Calculations on AlZr3C (Cmcm, #63) with anisotropic Eliashberg theory in r²SCAN yield a Tc (anisotropic Eliashberg, r2SCAN, any SOC correction included) of 0.6 K.
Calculations on Be6Cu (R-3, #148) (spin-orbit: if heavy) with anisotropic Eliashberg theory in r²SCAN yield a Tc (anisotropic Eliashberg, r2SCAN, any SOC correction included) of 0.2 K.
With anisotropic Eliashberg theory in r²SCAN, we obtain for TiZr3N4 (I4/mmm, #139) (spin-orbit: if heavy) a Tc (anisotropic Eliashberg, r2SCAN, any SOC correction included) of 17.1 K.
With anisotropic Eliashberg theory in r²SCAN, we obtain for ZrNb2 (P4/nmm) a Tc (anisotropic Eliashberg, r2SCAN, any SOC correction included) of 17.8 K.